Compound; Symmetry; System; Theory; Result
BiTiTaO6; P-31c; (10-10) surface, ending in half a plane of Bi2O4 over TiTa; r2SCAN meta-GGA; "outward displacement of the outermost O atoms relative to the slab centre -0.09 Å; outward displacement of the outermost Bi atoms relative to the slab centre -0.15 Å"
monoclinic copper niobate(010); P21/c, No. 14; terminated by half a layer of Cu over O, O, Nb, O, O, Nb, O, O and Cu; r2SCAN meta-GGA; outward displacement of the outermost Cu atoms relative to the slab centre -0.86 Å
Hf3C2N(011); Immm, No. 71; terminated by half a layer of N over Hf; r2SCAN meta-GGA; outward displacement of the outermost N atoms relative to the slab centre -0.21 Å
TiO(SO4)·H2O(010); P212121, No. 19; terminated by O over Ti, O, O, O, OSH2, O, O, OSH2, O, O, O, Ti, O, O, Ti, O, O, O and OSH2; r2SCAN meta-GGA; outward displacement of the outermost O atoms relative to the slab centre -0.05 Å